DFT results

Crystal, Symmetry, System, Method, Vacuum work function [eV]
ZnB4N4, P-3m1, (0001) facet, r2SCAN meta-GGA, 4.02